Simulation summary

In experiments on undoped Al2SiO5 (andalusite, Pnnm), the band gap is 9.2 eV (300 K, normal-incidence specular reflectance).
Task: estimate the RS-DDH result for a H dopant on an O site (H$_\text{O}$) (site 4 of 4) in andalusite (Al$_{2}$SiO$_{5}$) (1 in 20) (remark: doubtful).
Answer: calculated largest E$_{g}$ near the Fermi energy 3.786 eV

Q: What does DFT-PBEsol give for the LaNi$_{2}$SnP(100) surface in #129 (10.6 Å film)?
A: The density of states within about 0.2 eV of the Fermi energy is 0.664 states/eV per atom.

Q: What does MACE-MPA-0 (machine-learned potential) give for Ba2CuAg3O4 in C2/m?
A: The atomic volume is 19 Å³/atom.

Q: What does DFT-r2SCAN give for Br substituting for S in BaAgSF in P4/nmm (1 in 8)?
A: The unit-cell parameter a is 4.316 angstrom, the lattice constant c is 9.408 angstrom, the avg. dopant–NN distance (4 neighbors) is 3.223 angstrom and the volumetric strain based on volume per atom is 3.828 %.

Q: What does r2SCAN+SOC give for a neutral Au interstitial (Au$_\text{i}$) in YAu$_{2}$Al$_{3}$ in #191 (54-atom cell, from the pure elements)?
A: The energy of formation is -0.1 eV.

Task: estimate the PBEsol+DMFT result for a Ge dopant on a Sn site (Ge$_\text{Sn}$) in Fe$_{6}$SnSi in #123 (1 in 4).
Answer: largest persistent d-electron local moment in the paramagnet 2.390 μB and largest instantaneous d-shell moment m$_{inst}$ 2.632 μB

Q: What does DFT-PBEsol give for Al substituting for Hg (4-fold site) in Rb5Hg19 in I4/m (1 in 19)?
A: The density of states within about 0.4 eV of the Fermi energy is 0.383 states/eV per atom.

Task: estimate the HSE03 result for Sr$_{2}$Pt$_{3}$Sn in #166.
Answer: density of states within about 0.4 eV of the Fermi energy 0.385 states/eV per atom

Q: What does DFT (LDA) give for In substituting for Sn (site 1 of 3) in Sn3Ge11Si2 in P3m1 (1 in 9) (remark: doubtful)?
A: The M$_{tot}$ per cell is 0.000 μB and the highest spin magnetic moment among all atomic sites is 0.000 μB.

Q: What does DFT-r2SCAN give for a Re dopant on a Ge site (Re$_\text{Ge}$) (site 1 of 2) in GeSe$_{2}$ in #43 (1 in 12)?
A: The substitution energy is 1.2 eV.

Q: What does DFT-r2SCAN give for TaZn$_{2}$ in #194 (remark: doubtful: the average over energy may be far from the value at the Fermi level itself, and can even change the other way)?
A: The density of states within about 0.4 eV of the Fermi energy is 0.531 states/eV per atom.

Task: estimate the Stillinger-Weber (force field) result for HgZn$_{4}$Te$_{5}$ in #119.
Answer: elastic stiffness coefficient c$_{44}$ 20.65 GPa, ν$_{H}$ 0.333, longitudinal sound velocity v$_{l}$ (polycrystalline) 3.446 km s⁻¹, S-wave velocity of the polycrystalline material 1.722 km s⁻¹ and Debye temperature (elastic) 186.4 K

Task: estimate the DFT (LDA) result for the WIr$_{2}$Ga(110) surface in #123 (10.0 Å film) (remark: doubtful: it includes the strain energy of another functional's geometry).
Answer: surface formation energy 3.1 J m⁻²

Q: What does DFT-HSE06 give for a neutral La vacancy in La3Co2In4 in P3 (27-atom cell, from the pure elements) (remark: doubtful: it includes the strain energy of another functional's geometry)?
A: The energy of formation is -1.7 eV.

Task: estimate the DFT-HSE06 result for WVO$_{4}$ in #31.
Answer: calculated band-gap energy 0.0 eV

Q: What does DFT-r2SCAN give for Ca$_{2}$Pt$_{2}$In in #15?
A: The enthalpy of formation is -1.0 eV/atom.